Calculated properties

Task: estimate the rev-vdW-DF2 result for atomic boron overlayer on the iridium (100) surface (1.19 nm² surface supercell) (remark: the surface itself rearranges; may be far too high, as forms that rebuild the surface were set aside).
Answer: work function at a coverage of 19.3 per nm² 5.06 eV and average Bader charge per adsorbate at a coverage of 19.3 nm⁻² 0.33 e